crystal, space group, system, theory, mean in-plane true stress (at 0.8% biaxial strain) [GPa], mean in-plane true stress (at 2% biaxial strain) [GPa], mean in-plane true stress (at 4% biaxial strain) [GPa], mean in-plane true stress (at 6% biaxial strain) [GPa], mean in-plane true stress (at 8% biaxial strain) [GPa], mean in-plane true stress (at 10% biaxial strain) [GPa]
CdTe, F-43m, "in biaxial tension in (100), equal strains in the plane, free along its normal", GGA-PBEsol, 0.32, 0.77, 1.45, 2.05, 2.58, 3.05